DFT results

crystal	symmetry	theory	remark	calculated band gap [eV]
triclinic Zn<sub>2</sub>FeTeO<sub>6</sub>	P1, no. 1	DFT-HSE06	-	1.30
Ba2MnPuS5	Cmc21	r2SCAN+rVV10	-	0.45
tetragonal AlV<sub>2</sub>O<sub>4</sub>	I4<sub>1</sub>/amd, no. 141	DFT-HSE06	-	0.00
rhombohedral K<sub>3</sub>Sc<sub>3</sub>SnS<sub>8</sub>	R-3m, no. 166	DFT-HSE06	-	1.51
tetragonal Ag<sub>5</sub>InSn<sub>2</sub>	I4/mmm, no. 139	DFT-r2SCAN	-	0.00
C6H6AgN3O5	P-1	DFT-HSE06	-	3.14
NiAsS	P21/c	DFT-HSE06	-	0.00
triclinic Sr<sub>4</sub>Ca<sub>4</sub>Co<sub>5</sub>Fe<sub>3</sub>O<sub>24</sub>	P1, no. 1	DFT-HSE06	-	0.00
orthorhombic NdCoO<sub>3</sub>	Pnma, no. 62	DFT-HSE06	4f levels left out	2.90
half-Heusler CePtBi	-	DFT-HSE06	-	0.05
monoclinic K<sub>2</sub>B<sub>2</sub>Se<sub>7</sub>	C2/c, no. 15	DFT-HSE06	-	2.70
monoclinic Rb<sub>5</sub>KH<sub>6</sub>	C2/m, no. 12	DFT-HSE06	-	3.97